First-principles data

Ag₁₆MgCd₇Si₈S₃₂ in Cm, (010) face by r2SCAN (remark: perhaps lowered by a distortion) → E_surf 0.53 J m-2
La₅Si₃O₁₃ in P6₃/m by HSE06 → calculated smallest valence-to-conduction band separation at the same k-point 0.84 eV
ScAl2Ge2 in P-3m1 by PBEsol → volume 18.9 Å³/atom
BaSrCeBiO₆ in P-1 by r2SCAN → volume 16.4 Å³/atom
K₂SrCdSb₂ (potassium strontium cadmium antimonide) in Pmc2₁ by HSE06 → calculated band gap 0.87 eV
Li-Ga compound Li₃Ga₂ in R-3m, (01-12) face by r2SCAN → E_surf 0.79 J m-2
Cu₃NbTe₂Se₂ in Cmm2, (110) face by the study of adsorption in HSE06 (starting from r2SCAN+rVV10's structures) → E_ads(C) from HSE06 4.86 eV
Sm-Ni-Zn compound SmNiZn₂ in Cmcm, (041) face, NM calculation by r2SCAN → work function 3.45 eV
CaCuSn3 in Cmmm, (131) surface by r2SCAN → r2SCAN-calculated energy of nondissociative adsorption of NH₃ -0.91 eV
monoclinic iron monogermanide, (100) face, sites: 1 by RPA, on RPBE's structures → ΔE_O* (RPA) 0.52 eV
Cs₂CoSiO₄ in Cmc2₁ by r2SCAN+U → calculated smallest valence-to-conduction band separation at the same k-point 3.59 eV
TlAgTe (thallium silver telluride) in Pnma by r2SCAN+rVV10 → incompressibility 44 GPa